Simulation summary

Formula, Space group, System, Theory, Remark, Result
ilmenite-type ZnTiO3, R-3, +3% biaxial strain in the (0001) plane, DFT-r2SCAN, -, "energy relative to the unstrained cell 23.57 meV/atom; mean in-plane stress, positive in tension 12.04 GPa"
elpasolite SmNaCs2Cl6, -, -, r2SCAN-L, -, volume 31.0 Å³/atom
scandium nickel boride Sc2Ni6B, Fm-3m, +0.8% [110] uniaxial strain, DFT-HSE06, -, volume 11.7 Å³/atom
hafnium zirconium selenide HfZrSe10, Amm2, ε_biax = -3.6% in the (001) plane, HSE06+D3(BJ), -, "energy relative to the unstrained cell 30.71 meV/atom; mean in-plane stress, positive in tension -5.933 GPa"
ruthenium iridium oxide RuIr3O8, Immm, ε_biax = -2% in the (100) plane, vdW-DF, -, volume 10.9 Å³/atom
ZnCd5S5Se, Cm, -, DFT-r2SCAN, -, volume 24.9 Å³/atom
Zr2Sn2S7Se, P3m1, -, rev-vdW-DF2, -, volume 23.0 Å³/atom
rock-salt tantalum carbide, Fm-3m, ε_biax = -1.6% in the (001) plane, DFT-PBEsol, -, lowest optical phonon at the zone centre (negative if imaginary) 541.5 cm⁻¹
InIrLi2 intermetallic, I4/mmm, -, AM05, doubtful, density of states within about 0.2 eV of the Fermi level 0.372 states/eV per atom; mean Fermi velocity 7.206 10⁵ m/s
Sr6Pt2Au intermetallic, P-31m, ε_biax = +1.2% in the (0001) plane, optB88-vdW, "doubtful: the k-mesh, or the interpolation on it, may be too coarse", density of states within about 0.2 eV of the Fermi level 0.503 states/eV per atom
tantalum tungsten vanadium carbide TaWV2C4, C2/m, -, DFT-r2SCAN, -, formation energy -0.43 eV/atom
Fr2AsOF5, I4mm, at p = 6 GPa, r2SCAN+D3(BJ), -, mean electron effective mass 0.69 m_e
Nb6MoMn intermetallic, Fmmm, -, DFT-r2SCAN, -, volume 16.7 Å³/atom
GeClI, Pnma, on the lattice of SnClI, r2SCAN+rVV10, -, mean electron effective mass 0.48 m_e
Ti2PtAl3 intermetallic, Cmmm, -, EAM (force field), doubtful: it relaxed to a cell whose proportions differ from the given one's by over 8%, volume 16.5 Å³/atom
MgY2Se4, Ama2, -, PET-MAD-S 1.6+D3(BJ) (machine-learned potential), -, volume 31.9 Å³/atom
CsScMnI6, P312, -, MS1, -, net magnetic moment 0.56 μB/atom
Sn3Ge5Se8, Cm, Cm order with 25% unlike pairs, sX-LDA, doubtful: it includes the strain energy of another functional's geometry, energy relative to the Cm order with 75% unlike pairs 3.806 meV/atom
cesium rhenium chloride CsReCl6, R-3m, at p = 3 GPa, TPSS, -, density of states within about 0.2 eV of the Fermi level 0.523 states/eV per atom; spin polarisation near the Fermi level 99.73 %; largest spin moment on one atom 1.530 μB
V2RuNi3 intermetallic, P4/mmm, -, DFT-HSE06, -, calculated band gap 0.00 eV
Mg4ZnS5, R3m, +0.75% uniaxial strain along [11-20], DFT-PBEsol, -, volume 21.9 Å³/atom
HfZrTi2V2Ru2, P-4m2, -, DFT-PBEsol, not the ground state, elastic constant C13 100.0 GPa; elastic constant C33 249.3 GPa; elastic constant C44 58.40 GPa; largest spin moment on one atom 1.683 μB; Poisson's ratio (Hill average) 0.313; longitudinal speed of sound in a polycrystal 5.181 km/s
LiCd2GaSe3S, Cc, -, DFT-r2SCAN, -, volume 25.2 Å³/atom
Sc3VHf3N8, R-3m, -, DFT-PBEsol, -, formation energy -1.83 eV/atom